Formula & Case & Theory & Remark & Shortest Sb–O bond length, q = +1 [Å] & off-center displacement of Sb (charge state +1) [Å] & Shortest Sb–O bond length, q = -1 [Å] & off-center displacement of Sb (charge state -1) [Å] \\
\hline
rhombohedral BaTiO₃ & antimony atom occupying a titanium lattice site & r²SCAN & this charge state isn't settled & 1.98 & 0.13 & 2.12 & 0.14 \\